Simulation summary

clean (0001) facet of Ru, reaction Ti(NMe2)4 → C8H23N4Ti* + H* (by C-H scission; Ti(NMe2)4 = tetrakis(dimethylamido)titanium), surface cell area 1.01 nm², p = 10 Pa by transition-state theory on optB88-vdW//r2SCAN+rVV10 (remark: r2SCAN+rVV10 missed its lab check on sticking probabilities; crowded by its periodic images) -> base-10 logarithm of the per-site net rate in s⁻¹ at 150 °C, assuming no competing reactions 4.2, base-10 logarithm of the per-site net rate in s⁻¹ at 250 °C, assuming no competing reactions 4.2, base-10 logarithm of the per-site net rate in s⁻¹ at 350 °C, assuming no competing reactions 4.1, base-10 logarithm of the per-site net rate in s⁻¹ at 450 °C, assuming no competing reactions 4.1
amorphous Si3N4 with 4.3 NH2 and 4.3 NH per 100 Å² of surface, reaction [C11H19O2]* + Ru(EtCp)2 → EtCp* + [C11H19O2]Ru(EtCp) (Ru(EtCp)2 = bis(ethylcyclopentadienyl)ruthenium) at a full inhibitor layer of 2,2,6,6-tetramethyl-3,5-heptanedione (enol) (bound by Hthd + NH2* → C11H19O2* + NH3; 1.7 per nm²), less one molecule per cell,, surface cell area 1.16 nm², p = 10 Pa by transition-state theory on optB88-vdW//r2SCAN+rVV10 (remark: not checked against measurements; crowded by its periodic images; from a constrained structure, not a true saddle; its edge-sharing tetrahedra may be unusually reactive; one patch of a glass that a learned potential made; the final products' energy is unknown; the reference layer relaxed to a lower form; the slab has a lower form; with estimated vibrations) -> base-10 logarithm of the per-site net rate in s⁻¹ at 150 °C, assuming no competing reactions -72.9, base-10 logarithm of the per-site net rate in s⁻¹ at 250 °C, assuming no competing reactions -58.6, base-10 logarithm of the per-site net rate in s⁻¹ at 350 °C, assuming no competing reactions -49.4
methylated amorphous SiO2 with 2.8 Si-CH3/nm² and 1.4 OH/nm² (model of SiOCH), reaction HexSH → C6H13S* + H* (by S-H scission, opening one of the surface's Si-O bonds; HexSH = hexanethiol), surface cell area 1.45 nm², p = 10 Pa by transition-state theory on r2SCAN+rVV10 (remark: this method missed its lab check on sticking probabilities; one patch of a glass that a learned potential made; the product can fall back, so it assumes a further step that takes 1 s; the slab may have a lower form; with estimated vibrations) -> base-10 logarithm of the per-site net rate in s⁻¹ at 150 °C, assuming no competing reactions -26.5, base-10 logarithm of the per-site net rate in s⁻¹ at 250 °C, assuming no competing reactions -24.3, base-10 logarithm of the per-site net rate in s⁻¹ at 350 °C, assuming no competing reactions -22.8, base-10 logarithm of the per-site net rate in s⁻¹ at 450 °C, assuming no competing reactions -21.7
amorphous Al2O3 with 7.2 OH per nm², reaction C3H9OSi* + H2 → C3H10OSi + H* at a full inhibitor layer of hexamethyldisilazane (bound by SiMe3(NHSiMe3) + H* → SiC3H9* + SiC3H11N; 2.7 per nm²), 1.11 nm² cell, gas at 10 Pa by transition-state theory on HSE06-D3(BJ)//r2SCAN+rVV10 (remark: r2SCAN+rVV10 missed its lab check on layers' densities and losses; one patch of a glass that a learned potential made; the slab has a lower form) -> base-10 logarithm of the per-site net rate in s⁻¹ at 150 °C, assuming no competing reactions -19.1, base-10 logarithm of the per-site net rate in s⁻¹ at 250 °C, assuming no competing reactions -14.0, base-10 logarithm of the per-site net rate in s⁻¹ at 350 °C, assuming no competing reactions -10.7, base-10 logarithm of the per-site net rate in s⁻¹ at 450 °C, assuming no competing reactions -8.7
clean (110) facet of W, reaction Hf(NMe2)4 → C8H23HfN4* + H* (by C-H scission; Hf(NMe2)4 = tetrakis(dimethylamido)hafnium) at a full inhibitor layer of acetylacetone (enol) (bound by Hacac → C5H7O2* + ½ H2; 2.7 per nm²), surface cell area 1.48 nm², p = 10 Pa by transition-state theory on optB88-vdW//r2SCAN+rVV10 (remark: not checked against measurements; a product has no bond to the surface, and might desorb; an unconfirmed saddle; assumes that the H is carried off; with estimated vibrations) -> base-10 logarithm of the per-site net rate in s⁻¹ at 150 °C, assuming no competing reactions -16.5, base-10 logarithm of the per-site net rate in s⁻¹ at 250 °C, assuming no competing reactions -14.7, base-10 logarithm of the per-site net rate in s⁻¹ at 350 °C, assuming no competing reactions -13.4